First-principles data

gas-phase ion-pair dissociation e⁻ + YH2 → YH⁺ + H⁻ + e⁻ / PBE0-D3(BJ)//ωB97X-D3(BJ) (remark: not checked against measurements) / Eth (thermochemical, 0 K): 8.31 eV
single tungsten adatom at a close-packed step of Cu(100) / transition-state theory on PBEsol with r2SCAN+rVV10's prefactor (remark: the same calculation in r2SCAN+rVV10 missed its lab check on barriers; the adatom is metastable, as it's lower once it enters or rearranges the surface; functionals disagree on its spin; the prefactor is assumed, and may be tenfold off) / step-edge exchange rate per path for adatom descent at 25 °C: 6.2e+07 s⁻¹ / step-edge exchange rate per path for adatom descent at 100 °C: 5.1e+08 s⁻¹ / step-edge exchange rate per path for adatom descent at 250 °C: 5.7e+09 s⁻¹ / step-edge exchange rate per path for adatom descent at 400 °C: 2.2e+10 s⁻¹
diamond-cubic germanium [Fd-3m], Si interstitial (Si_i), charge +2, no free-carrier scattering, 1e20 defects/cm³ / HSE06 (partly with r2SCAN force constants) + T-matrix and Boltzmann transport (remark: the same calculation in r2SCAN missed its lab check on dopants that give free carriers; from a small supercell, whose images affect the defect strongly) / phonon thermal conductivity at 200 K: 69.1 W/m·K / phonon thermal conductivity at 400 K: 35.5 W/m·K / phonon thermal conductivity at 600 K: 24.3 W/m·K
amorphous InGaZnO4 with 6.9 OH/nm², reaction O-GaMe2* + H2O → O-GaMe(OH)* + CH4 (co-reactant's ligand exchange; following O-H* + GaMe3 → O-GaMe2* + CH4; the grafted Ga is bonded to two O of the surface), 1.16 nm² cell / r2SCAN+rVV10 (remark: one patch of a glass that a learned potential made; other bonds change too) / zero-point energy correction to the activation energy from the adsorbed state: -0.12 eV / ΔZPE of the transition state relative to the separated reactants: -0.01 eV / ΔE_ZPE of the overall reaction, from separated reactants to separated products: 0.06 eV
SiH(ads) on Ni(111), 0.85 nm² cell / rev-vdW-DF2 (remark: not checked against measurements; the surface itself rearranges) / average formation energy per adsorbed species at 14.2 per square nanometre, relative to SiH4 and H2 in the gas phase: -0.92 eV
cadmium(II) selenide (CdSe) [P63mc], slip by 1/3[-12-10] on the (10-10) plane, between atomic planes 1.25 Å apart, between its closer planes / r²SCAN (remark: not checked against measurements) / γus (normal relaxation only): 893 mJ/m² / fractional slip displacement at the energy maximum, relaxed only along the plane normal: 0.5 / τ_max (relaxed only along the normal): 10.02 GPa
H2S/Si(111):Cl, with each top-layer Si bonded to a single Cl, coverage 0.87 per nm², intact / r2SCAN+rVV10 (remark: not checked against measurements) / adsorption energy, defined as E(adsorbate/surface) − E(surface) − E(free adsorbate): -0.15 eV
amorphous SiO2 with a free OH density of 1.4 nm⁻², etch step (*O)SiF3 + HF(g) → *OH + SiF4(g) (HF breaking the last Si-O back bond, with a neighbouring group of the surface as the proton's relay; once the site has reacted with 2 HF), at the Si that starts bonded to F at 1.56, F at 1.57, F at 1.58 and O at 1.59 Å, whose 1.59 Å bond breaks, 1.45 nm² cell / transition-state theory on r2SCAN+rVV10 (remark: this method missed its lab check on barriers; a lower path may exist; one patch of a glass that a learned potential made; one site of one small amorphous model; the surface is metastable, as it has a lower form) / log₁₀[r(1 Torr, 25 °C)/s⁻¹] for reaction from the gas phase (r per free site): -21.3 / log₁₀[r(1 Torr, 250 °C)/s⁻¹] for reaction from the gas phase (r per free site): -11.2 / log₁₀[r(1 Torr, 600 °C)/s⁻¹] for reaction from the gas phase (r per free site): -5.8 / log10 of the forward rate constant (s⁻¹) at 25 °C, starting from the adsorbed reactant: -18.9 / log10 of the forward rate constant (s⁻¹) at 250 °C, starting from the adsorbed reactant: -5.7 / log10 of the forward rate constant (s⁻¹) at 600 °C, starting from the adsorbed reactant: 1.4
α-gallium mononitride, migration of the O_N–v_N pair, path: the lowest for long-range travel within one plane, charge +2 / r²SCAN (remark: the pair may not be bound; a rival form or path lies close; not checked against measurements) / lowest principal component of the activation elastic dipole tensor, transition state minus the orientation average of the ground state (positive if the crystal expands): -0.6 eV / intermediate principal value of the saddle-point elastic dipole tensor relative to the orientation-averaged ground state (positive = expansive): 6.7 eV / maximum eigenvalue of the elastic dipole difference P_saddle − ⟨Pgs⟩, with ⟨ ⟩ the average over orientations (positive = expansive): 17.3 eV
the gas-phase dissociative electron attachment e⁻ + ScMe2(OH) → ScMe2 + OH⁻ / PBE0-D3(BJ)//ωB97X-D3(BJ) (remark: not checked against measurements) / Eth (thermochemical, 0 K): 3.75 eV
amorphous HfO2 with 6.7 OH per nm², surface O atom (bonded to H and Hf, and to Hf of the adsorbate; donating an H bond to O; level with the adsorbate-free surface's top heavy atom) beside intact adsorbed HfCp(NMe2)3, coverage 0.84 per nm² / PBEsol ΔSCF on r2SCAN+rVV10 geometries (remark: its lab check passed, but had no case like this; one small patch, and a learned potential made the glass; at best metastable, as a reacted form is lower; a bond of the surface opens) / O 1s XPS binding energy referred to the vacuum level of the surface before adsorption and calibrated to a single measured peak: 535.53 eV / O 1s chemical shift referenced to the substrate's own O 1s line: 1.01 eV
rocksalt-structured GaN with 25% of its cation sites taken by Mg and 25% by Hf, stress-free, one quasi-random Ga24Mg12Hf12N48 cell / LDA (remark: the same calculation in r2SCAN+rVV10 missed its lab check) / energy difference from the wurtzite phase, E − E_wurtzite: 152.0 meV per formula unit
interstitial Y in amorphous WN, relaxed from the largest voids, mean over sites / RPBE on r2SCAN geometries (remark: the same calculation in r2SCAN missed its lab check; a learned potential made the glass; other atoms move most in some hops; some hops don't start from their lowest state; the glass settled further at some sites; single hops understate the barrier to diffusion) / smallest single-jump activation barrier: 1.71 eV / solution energy at the saddle point of the lowest-barrier hop, relative to bulk Y: -0.55 eV
the aqueous cleavage of the Si-H bond of SiH(SiH3)2-H (a cluster model of silicon) by HF2⁻, 3 further explicit waters, etchant at 1 mol/L, associative path / ωB97M-V/C-PCM//B3LYP-D4 (remark: this method missed its lab check) / Gibbs free energy barrier at 25 °C (largest rise from the reactants or any preceding minimum): 80.8 kJ mol⁻¹ / log10(k_Eyring/s⁻¹) per bond at 25 °C with 1 mol/L etchant: -1.4
gaseous NiCp2, name: bis(cyclopentadienyl)nickel / r2SCAN-D4//ωB97X-D3(BJ) / vertical ionization potential: 6.45 eV
CH2NH2* → CH2* + NH2* on Si-terminated tetragonal MoSi2(112) / optB88-vdW//rev-vdW-DF2 (remark: the same calculation in rev-vdW-DF2 missed its lab check) / transition-state energy relative to the adsorbed reactant: 1.00 eV
a-In–Ga–Zn–O with cation ratio In:Ga:Zn = 3:1:2, Zn atom (bonded to 4 O at 1.91 to 2.05 Å), defect-free, quenched sample 7 / r²SCAN (remark: such values missed their lab check; a learned potential made the glass) / electric quadrupole interaction constant C_Q(⁶⁷Zn): 32.6 MHz / electric field gradient asymmetry parameter: 0.24
reaction Rh(acac)(CO)* → Rh(acac)* + CO* on Al/Rh-terminated RhAl(110), acac: acetylacetonate / r2SCAN+rVV10//rev-vdW-DF2 (remark: this method puts whole depositions too far uphill) / reaction energy with each species adsorbed separately: 0.21 eV
the gas-phase ligand exchange SiBr4 + AlH(CH3)2 → SiHBr3 + Al(CH3)2Br / transition-state theory with Eckart tunneling on PBE0-D3(BJ)//ωB97X-D3(BJ) (remark: not checked against measurements; overstated, as the saddle lies below the reactants) / log₁₀ of the second-order rate constant (cm³ molecule⁻¹ s⁻¹) in the infinite-pressure limit at 100 °C: -13.6 / log₁₀ of the second-order rate constant (cm³ molecule⁻¹ s⁻¹) in the infinite-pressure limit at 200 °C: -13.9 / log₁₀ of the second-order rate constant (cm³ molecule⁻¹ s⁻¹) in the infinite-pressure limit at 300 °C: -14.0 / log₁₀ of the second-order rate constant (cm³ molecule⁻¹ s⁻¹) in the infinite-pressure limit at 400 °C: -14.1
beta-trisilicon tetranitride [P63/m], Fe interstitial (Fe_i), charge +1, 3 unpaired electrons, no free-carrier scattering, 1e20 defects/cm³ / HSE06 (partly with r2SCAN force constants) + T-matrix and Boltzmann transport (remark: the same calculation in r2SCAN missed its lab check on dopants that give free carriers; the defect's scattering is probably a little low; leaves out scattering by the defect's spin or reorientation; this method makes the pure crystal's conductivity far too high) / phonon thermal conductivity normal to the c-axis at 300 K: 99.0 W/m·K / lattice thermal conductivity along the c axis at 300 K: 235 W/m·K
one Fe atom on free-standing pristine monolayer 1T-PtSe2 / RPBE on r2SCAN+rVV10 geometries (remark: the same calculation in r2SCAN+rVV10 missed its lab check; may not be converged) / ΔETS for atom permeation, referenced to the gas-phase atom: -1.50 eV
gas-phase dissociative ionization e⁻ + In(CH2tBu)Cl2 → InCl2 + CH2tBu⁺ (rearranged) + 2 e⁻ / r2SCAN-D4//ωB97X-D3(BJ) (remark: not checked against measurements) / Eth (thermochemical, 0 K): 8.85 eV
the gas-phase dissociative electron attachment e⁻ + Rh(OMe)3 → Rh(OMe)2⁻ (rearranged) + OCH3 / CCSD(T)//ωB97X-D3(BJ) (remark: not checked against measurements; a large triples correction) / Eth (thermochemical, 0 K): 0.66 eV
O-deficient site (V_O) with 2 H added, close to the a-SiO2/a-InGaZnO4 interface, 2.2 Å into the amorphous InGaZnO4 from interface 1 / r²SCAN (remark: one site in one model; a lower structure may be missing; the passivant doesn't stay bonded at the defect; includes a wider rearrangement of the stack; an unsure charge correction; not checked against measurements) / reaction energy of passivation with H2 as the atomic reservoir, EF at midgap of amorphous InGaZnO4 (negative if exothermic): -3.52 eV